First-principles data

Q: What does DFT-r2SCAN give for ZnTeO3 in Pbca?
A: The ρ is 5.56 g/cm3, the energy relative to competing phases is 0 meV per atom and the energy of cohesion is 3.78 eV atom⁻¹.
Experimentally, it has a density of 5.31 g/cm³ (experimental, not X-ray density).

Task: estimate the DFT-PBE result for TiNbV4 in F-43m.
Answer: ρ 6.34 g/cm3, energy relative to competing phases 42 meV per atom, energy of cohesion 5.62 eV atom⁻¹ and DOS at the Fermi level 2.29 per eV per atom

Task: estimate the DFT-r2SCAN result for CuNi$_3$O$_4$ in Cmmm, No. 65.
Answer: ρ 6.88 g/cm3 and energy of cohesion 4.68 eV atom⁻¹

Task: estimate the DFT-r2SCAN result for PaPtGe in P6$_3$/mmc, No. 194.
Answer: ρ 13.52 g/cm3, energy relative to competing phases 25 meV per atom, energy of cohesion 6.25 eV atom⁻¹ and DOS at the Fermi level 0.79 per eV per atom